{"compound": "orthorhombic Y4AsBi2Sb", "space_group": "Cmmm, orthorhombic", "method": "rev-vdW-DF2", "remark": "doubtful: it includes the strain energy of another functional's geometry", "ΔE_mix vs. Cmmm Y4AsSb3 and Cmmm Y4AsBi3 [meV/atom]": 11.78}